crystal	case	theory	remark	magnitude of the electrostatic potential step across a lone α-In2Se3 layer on this lattice [V]	C11 component of the monolayer's 2D stiffness tensor [N/m]	C12 component of the monolayer's 2D stiffness tensor [N/m]
α-In2Se3 homobilayer (both tetrahedrally coordinated sides at the interface) switching from AcBbA BcCaB to AcBbA CaAbC by interlayer sliding	under +2% biaxial strain, stacking listed bottom to top, anions in uppercase	r2SCAN+rVV10	not checked against measurements	1.325	66.6	24.5